Calculated properties

hexagonal BaMgCu2(11-20) (#194), t_film = 9.0 Å / optB88-vdW (remark: doubtful: it includes the strain energy of another functional's geometry) / surface energy 0.72 J/m2
hexagonal Si3C(11-20) (#187), t_film = 6.8 Å / Tersoff (force field) / surface energy 1.18 J/m2
tetragonal RbCaCl3(101) (#127), t_film = 8.7 Å / DFT (LDA) (remark: doubtful: it includes the strain energy of another functional's geometry) / surface energy 0.44 J/m2
trigonal ScRu3Sn2(10-10) (#164), t_film = 11.7 Å / BLYP (remark: doubtful: it includes the strain energy of another functional's geometry) / surface energy 1.36 J/m2
NaCl-type ScAs(001), t_film = 13.5 Å / hybrid DFT (HSE06) (remark: doubtful: it includes the strain energy of another functional's geometry) / surface energy 0.71 J/m2
orthorhombic Al2BP3(100) (#44), t_film = 9.0 Å / HSE12s (remark: doubtful: it includes the strain energy of another functional's geometry) / surface energy 0.94 J/m2
monoclinic Ni3AgSn2Sb(010) (#8), t_film = 4.1 Å / GAM (remark: doubtful: it includes the strain energy of another functional's geometry) / surface energy 0.71 J/m2
tetragonal Zr3Fe2Cu(110) (#123), t_film = 6.6 Å / DFT (LDA) (remark: doubtful: it includes the strain energy of another functional's geometry) / surface energy 2.02 J/m2
L12 MnPd3 (Pm-3m), (111) surface, 8.9 Å film / MACE-MPA-0 (machine-learned potential) / surface energy 1.39 J/m2
LaNb2O6 (C2/m), (110) surface, 14.7 Å film / SevenNet-l3i5 (machine-learned potential) / surface energy 0.57 J/m2
monoclinic HgGa2Se2(010) (#12), t_film = 5.6 Å / hybrid DFT (HSE06) (remark: doubtful: it includes the strain energy of another functional's geometry) / surface energy 0.48 J/m2
orthorhombic YbAu3(100) (#59), t_film = 4.9 Å / DFT-PBEsol / surface energy 0.90 J/m2